Calculated properties

Li2 O6 Ru1 Sn1 [Pnn2]
functional: MACE-MPA-0 (machine-learned potential)
remark: without LO-TO splitting
highest optical phonon frequency at Γ: 639 cm-1